Calculated properties

crystal, system, functional, remark, initial-state O 1s binding energy relative to the average for oxygen in the defect-free film [eV], "O 1s binding energy shift without final-state effects, relative to the same atom in the absence of the defect [eV]"
a-InGaO (In:Ga = 1:1), "O atom (bonded to 2 In and 1 Ga; 3.05 Å from the defect) at interstitial H (charge +1; as a hydroxyl; nearest metals Ga at 2.4 Å, Ga at 2.5 Å, In at 2.5 Å, In at 2.6 Å and Ga at 3.1 Å)", r²SCAN, "not checked against measurements; a learned potential made the glass; without the cell's charged background, about 0.2 eV higher per unit of positive charge; with the core hole its sign may differ", 0.63, 0.08
amorphous InGaZnO4 (cooled at 270 K/ps), "O atom (bonded to 1 In, 1 Ga and 2 Zn; 2.82 Å from the defect) at an O vacancy holding two H (charge +2; as one H on metal and a hydroxyl; the missing O was bonded to 2 In and 2 Zn; nearest metals Zn at 1.7 Å, Zn at 1.9 Å, In at 2.9 Å, In at 3.4 Å and Ga at 3.5 Å)", r²SCAN, "not checked against measurements; a learned potential made the glass; includes a lasting rearrangement of the glass; without the cell's charged background, about 0.2 eV higher per unit of positive charge; with the core hole its sign may differ", 0.48, 0.43
a-InZnO (In:Zn = 1:3), "O atom (bonded to 3 In and 2 Zn; to 2 In and 2 Zn without the defect; 2.74 Å from the defect) at an O vacancy holding one H (charge +1; as H on metal; the missing O was bonded to 1 In and 3 Zn; nearest metals Zn at 1.7 Å, In at 2.1 Å, Zn at 2.2 Å, Zn at 2.5 Å and Zn at 3.1 Å)", r²SCAN, "not checked against measurements; a learned potential made the glass; without the cell's charged background, about 0.2 eV higher per unit of positive charge; with the core hole its sign may differ", 0.19, 0.30
amorphous In-Zn oxide (In:Zn = 1:1), "O atom (bonded to 3 In and 1 Zn; 3.40 Å from the defect) at an O vacancy holding two H (charge +2; as one H on metal and a hydroxyl; the missing O was bonded to 2 In and 1 Zn; nearest metals Zn at 1.9 Å, In at 2.0 Å, In at 2.3 Å, In at 3.2 Å and In at 3.4 Å)", r²SCAN, "not checked against measurements; a learned potential made the glass; without the cell's charged background, about 0.2 eV higher per unit of positive charge; with the core hole its sign may differ", 0.23, 0.27
amorphous InGaZnO_x (In/Ga/Zn molar ratio 2/1/1), "O atom (bonded to 2 In, 1 Ga and 1 Zn; 2.78 Å from the defect) at an O vacancy (charge 0; the missing O was bonded to 1 In, 1 Ga and 1 Zn; nearest metals Ga at 1.5 Å, In at 1.9 Å, Zn at 2.5 Å, Ga at 3.4 Å and Zn at 3.5 Å)", r²SCAN, not checked against measurements; a learned potential made the glass; with the core hole its sign may differ, 0.39, 0.13
amorphous InGaZnO_x (In/Ga/Zn molar ratio 1/3/2), "O atom (bonded to 2 Ga and 1 Zn; 3.16 Å from the defect) at an O vacancy holding one H (charge -1; as H on metal; the missing O was bonded to 1 In, 1 Ga and 2 Zn; nearest metals Zn at 1.4 Å, Ga at 1.6 Å, Zn at 2.3 Å, In at 2.4 Å and Ga at 3.4 Å)", r²SCAN, "not checked against measurements; a learned potential made the glass; it may ionize in a larger cell; metals trap two of the electrons, and in HSE06 such forms are almost never as stable as charge +1; without the cell's charged background, about 0.2 eV higher per unit of positive charge; with the core hole its sign may differ", 0.01, -0.22
amorphous InGaZnO_x (In/Ga/Zn molar ratio 3/1/2), "O atom (bonded to 2 In and 1 Ga; 3.03 Å from the defect) at an O vacancy holding one H (charge +1; as H on metal; the missing O was bonded to 2 In and 1 Ga; nearest metals Ga at 1.8 Å, In at 2.2 Å, In at 2.4 Å, Ga at 3.4 Å and Zn at 3.5 Å)", r²SCAN, "not checked against measurements; a learned potential made the glass; without the cell's charged background, about 0.2 eV higher per unit of positive charge; with the core hole its sign may differ", -0.31, 0.13
a-InZnO (In:Zn = 1:5), "O atom (bonded to 3 In and 1 Zn; 2.73 Å from the defect) at an O vacancy (charge 0; the missing O was bonded to 3 In and 2 Zn; nearest metals In at 1.5 Å, Zn at 2.2 Å, Zn at 2.3 Å, In at 2.6 Å and In at 2.6 Å)", r²SCAN, not checked against measurements; a learned potential made the glass; with the core hole its sign may differ, 0.35, 0.46
amorphous InGaZnO_x (In/Ga/Zn molar ratio 5/1/6), "O atom (bonded to 1 In and 3 Zn; 3.81 Å from the defect) at interstitial H (charge -1; as a hydroxyl; nearest metals Zn at 2.3 Å, Zn at 2.3 Å, Zn at 2.5 Å, In at 2.6 Å and Ga at 2.7 Å)", r²SCAN, "not checked against measurements; a learned potential made the glass; it may ionize in a larger cell; metals trap two of the electrons, and in HSE06 such forms are almost never as stable as charge +1; includes a lasting rearrangement of the glass; without the cell's charged background, about 0.2 eV higher per unit of positive charge; with the core hole its sign may differ", -0.29, -0.12
amorphous InGaZnO_x (In/Ga/Zn molar ratio 1/2/1), "O atom (bonded to 1 In and 2 Ga; 2.79 Å from the defect) at an O vacancy holding one H (charge +1; as H on metal; the missing O was bonded to 3 In and 1 Ga; nearest metals In at 1.9 Å, In at 2.5 Å, In at 2.6 Å, Ga at 2.7 Å and Zn at 3.0 Å)", r²SCAN, "not checked against measurements; a learned potential made the glass; includes a lasting rearrangement of the glass; without the cell's charged background, about 0.2 eV higher per unit of positive charge; with the core hole its sign may differ", 0.07, -0.17
amorphous In-Ga-Zn oxide (In:Ga:Zn = 2:2:1), "O atom (bonded to 3 Ga; 3.86 Å from the defect) at interstitial H (charge -1; as a hydroxyl; nearest metals Zn at 2.3 Å, Ga at 2.4 Å, Ga at 2.4 Å, In at 2.8 Å and In at 2.9 Å)", r²SCAN, "not checked against measurements; a learned potential made the glass; it may ionize in a larger cell; metals trap two of the electrons, and in HSE06 such forms are almost never as stable as charge +1; without the cell's charged background, about 0.2 eV higher per unit of positive charge; with the core hole its sign may differ", 0.55, -0.34
amorphous In-Ga-Zn oxide (In:Ga:Zn = 4:2:3), "O atom (bonded to 1 In and 2 Ga; 2.86 Å from the defect) at an O vacancy holding one H (charge +1; as H on metal; the missing O was bonded to 1 In, 1 Ga and 2 Zn; nearest metals Zn at 1.9 Å, Zn at 2.0 Å, Ga at 2.9 Å, Ga at 3.0 Å and In at 3.7 Å)", r²SCAN, "not checked against measurements; a learned potential made the glass; includes a lasting rearrangement of the glass; without the cell's charged background, about 0.2 eV higher per unit of positive charge; with the core hole its sign may differ", 0.52, 0.10
amorphous InGaZnO_x (In/Ga/Zn molar ratio 4/1/1), "O atom (bonded to 3 In; 2.93 Å from the defect) at interstitial H (charge +1; as a hydroxyl; nearest metals Zn at 2.5 Å, In at 2.6 Å, Ga at 2.6 Å, In at 2.7 Å and In at 3.0 Å)", r²SCAN, "not checked against measurements; a learned potential made the glass; without the cell's charged background, about 0.2 eV higher per unit of positive charge; with the core hole its sign may differ", -0.56, -0.06
amorphous In-Ga oxide (In:Ga = 1:5), "O atom (bonded to 1 In and 2 Ga; 3.41 Å from the defect) at an O vacancy holding two H (charge +2; as one H on metal and a hydroxyl; the missing O was bonded to 3 Ga; nearest metals Ga at 2.0 Å, Ga at 2.2 Å, Ga at 2.6 Å, Ga at 3.2 Å and Ga at 3.4 Å)", r²SCAN, "not checked against measurements; a learned potential made the glass; without the cell's charged background, about 0.2 eV higher per unit of positive charge; with the core hole its sign may differ", -0.03, -0.01